DFT (r2SCAN) run on Sr5Cr5O14 (P-3m1) finished: maximum local spin moment = 2.720 μB